With GGA-PBEsol, we obtain for a bismuth-for-calcium substitution (Bi_Ca) in orthorhombic CaVO₃ (1 in 8) (remark: doubtful) a substitution energy of 5.4 eV. Calculations on Cu substituting for Ni in Ti4Ni2O (Fd-3m) (1 in 8) with r2SCAN+rVV10 yield a density of states within about 0.4 eV of the Fermi level of 0.724 states/eV per atom, a spin polarisation near the Fermi level of 17.18 %, a net spin moment of the cell of 11.37 μB and a largest spin moment on one atom of 0.510 μB. With r2SCAN+D4, we obtain for a neutral lithium vacancy (VLi) in Cl6 Fr2 In1 Li1 (Fm3̄m) (40-atom cell) a largest spin moment on one atom of 0.053 μB. Calculations on a neutral niobium antisite on the cobalt site (NbCo) in Co1 Mo1 Nb1 Ti1 (F4̄3m) (32-atom cell, from the pure elements) with r²SCAN (remark: doubtful) yield a formation energy of 0.9 eV.